RPBE predicts that the zirconium oxide ZrO2 (space group P2_1/c) (baddeleyite structure, axes a < b < c, β = 99°, in shear on (110) along [00-1], other stresses relaxed) (remark: the same calculation in r2SCAN missed its lab check) has a theoretical strength in shear τ_th (first local maximum of the Cauchy stress) of 3.51 GPa.
DFT (PBEsol) gives an ordered alloy formed by replacing 1 out of every 8 P atoms with Si in indium phosphide InP (space group F-43m) (neutral In8P7Si cell of symmetry F-43m, in shear on (111) along [11-2], other stresses relaxed) (remark: not checked against measurements; earlier instabilities weren't tested) a theoretical strength in shear τ_th (first local maximum of the Cauchy stress) of 3.70 GPa, a critical engineering shear strain at the stress peak of 33.5 % and a relative change in ideal shear strength τ_max vs. the pure host of -6.9 %.